First-principles data

PW91 predicts that WAsBi (Pmn2_1, No. 31) has a cell volume per atom of 23.0 Å^3/atom.

BLYP predicts that Sr2CoMnO5 (P4/mmm) (-1.2% uniaxial strain along [001]) has a density of states within about 0.2 eV of the Fermi energy of 0.653 states/eV per atom, a spin polarisation near the Fermi level of -72.98 % and a largest single-site spin moment (m_max) of 2.887 μB.

DFT (PBE) predicts that CoOsSb4 (P2/m, No. 10) (under biaxial strain of +2% in the (001) plane) (remark: doubtful) has a density of states within about 0.2 eV of the Fermi energy of 0.208 states/eV per atom.

DFT (PBEsol) gives Zr2Hf2CN2 (R3m, No. 160) (under biaxial strain of +0.75% in the (0001) plane) a density of states within about 0.2 eV of the Fermi energy of 0.428 states/eV per atom, a strain energy per atom of 1.900 meV atom⁻¹ and an average of the two in-plane principal stresses (tension taken as positive) of 2.996 GPa.